{"compound": "YHfN2", "space_group": "P4/mmm", "method": "PBEsol", "density of states within about 0.2 eV of the Fermi level [states/eV per atom]": 0.206, "mean Fermi velocity [10⁵ m/s]": 9.375}
{"compound": "FeCoB2", "space_group": "I-4m2", "system": "-0.75% biaxial strain in the (001) plane", "method": "LDA", "density of states within about 0.2 eV of the Fermi level [states/eV per atom]": 0.612, "spin polarisation near the Fermi level [%]": -43.43, "largest spin moment on one atom [μB]": 1.444}
{"compound": "Ag2CuIn", "space_group": "P4/mmm", "system": "at 16 gigapascals", "method": "AM05", "density of states within about 0.2 eV of the Fermi level [states/eV per atom]": 0.263}
{"compound": "MoReTe4", "space_group": "P-6m2", "method": "revPBE", "density of states within about 0.2 eV of the Fermi level [states/eV per atom]": 0.493, "spin polarisation near the Fermi level [%]": 41.78, "largest spin moment on one atom [μB]": 0.591}
{"compound": "cubic titanium trialuminide", "method": "r²SCAN", "density of states within about 0.2 eV of the Fermi level [states/eV per atom]": 0.539, "mean Fermi velocity [10⁵ m/s]": 5.455, "energy relative to the C2/m structure [meV/atom]": -251.5}
{"compound": "erbium orthoniobate", "space_group": "I-4m2", "system": "+4.5% (001) biaxial strain", "method": "PBEsol", "remark": "doubtful", "density of states within about 0.2 eV of the Fermi level [states/eV per atom]": 1.054}
{"compound": "Ni2AsBi", "space_group": "P-6m2", "system": "+1.5% biaxial (0001) strain at constant perpendicular cell length", "method": "PBEsol", "density of states within about 0.2 eV of the Fermi level [states/eV per atom]": 0.655, "mean Fermi velocity [10⁵ m/s]": 5.307, "energy relative to the unstrained cell [meV/atom]": 5.701, "mean in-plane stress, positive in tension [GPa]": 3.726}
{"compound": "PbGeCSe", "space_group": "P3m1", "method": "rev-vdW-DF2", "density of states within about 0.2 eV of the Fermi level [states/eV per atom]": 0.361, "mean Fermi velocity [10⁵ m/s]": 7.789}
{"compound": "Ti2CN", "space_group": "R-3m", "system": "at the lattice parameters of Hf2CN", "method": "PBE", "density of states within about 0.2 eV of the Fermi level [states/eV per atom]": 0.448, "mean Fermi velocity [10⁵ m/s]": 4.640, "Drude plasma energy (mean over directions) [eV]": 5.114, "Drude plasma energy (in the basal plane) [eV]": 5.255, "Drude plasma energy (along c) [eV]": 4.820, "resistivity times mean free path, ρλ (mean over directions) [10⁻¹⁶ Ω m²]": 9.873}
{"compound": "Sr2Ga3Al5", "space_group": "P2", "system": "uniaxial strain ε = -2.4% along [001]", "method": "PBEsol", "density of states within about 0.2 eV of the Fermi level [states/eV per atom]": 0.226, "energy relative to the unstrained cell [meV/atom]": 3.789, "uniaxial stress, positive in tension [GPa]": -2.397}
{"compound": "NbSSe", "space_group": "R3m", "method": "rSCAN", "density of states within about 0.2 eV of the Fermi level [states/eV per atom]": 0.836, "mean Fermi velocity [10⁵ m/s]": 2.470}
{"compound": "Nb2CO", "space_group": "P-6m2", "system": "shear strain of +4.5% between the [11-20] and [1-100] directions", "method": "PBE", "density of states within about 0.2 eV of the Fermi level [states/eV per atom]": 0.107, "energy relative to the unstrained cell [meV/atom]": 10.37, "shear stress [GPa]": 6.663}